Calculated properties

| compound | symmetry | case | method | remark | result |
|---|---|---|---|---|---|
| trigonal Zn5MgO6 | P3m1 | -2% uniaxial strain along [1-100] | r²SCAN | - | strain-induced change in total energy 1.824 meV/atom; uniaxial stress σ (positive in tension) -2.433 GPa |
| trigonal AlGaN2 | P3m1 | -2% biaxial strain in the (0001) plane | GGA-PBE | - | strain-induced change in total energy 12.65 meV/atom; average in-plane normal stress (+ tensile, − compressive) -9.209 GPa |
| CdTeMoO6 | P-421m | +2% biaxial strain in the (001) plane | PBE+D3(BJ) | - | lowest q = 0 optical phonon frequency ν_opt (minus sign if imaginary) 36.82 cm⁻¹ |
| trigonal PbNi3PtSi | P3m1 | - | SevenNet-l3i5 (machine-learned potential) | without LO-TO splitting | highest phonon wavenumber at q = 0 (without LO–TO splitting) 408 cm⁻¹ |
| TaGe | F-43m | - | GGA-PBE | - | volume 25.1 Å³ per atom |
| orthorhombic Sn2ZrCaSi2 | Imm2 | - | GGA-PBE | - | formation energy -0.14 eV atom⁻¹ |
| WMo3S8 | P63/mmc | - | GLLB-SC | - | calculated band gap 1.21 eV |
| trigonal AlSc2N3 | P-3m1 | -1.6% uniaxial strain along [0001] | GGA-PBEsol | - | volume 10.1 Å³ per atom |